DFT results

At the r²SCAN on HSE06 geometries level, C incorporated on the As sublattice neighboring an As-site vacancy in cubic GaAs (charge -1, spin 1/2, about C1 symmetry, nucleus: As with 4 Ga at 2.44 to 2.49 Å, 2.49 Å from the atom with the most spin) (remark: this charge is never the stable one) shows an eQV_zz/h at the ⁷⁵As nucleus of 24.2 MHz and a Voronoi atomic spin population ρ of 0.056 electrons.